Computed values

According to r²SCAN, tetragonal Li3Mg4Ti2Nb3Ag6Sn2 (P4/mmm) has a volume of 17.8 Å³ per atom.

According to r²SCAN, tetragonal intermetallic Ta2ReAu3 (P4/nmm) has a volume of 16.9 Å³ per atom.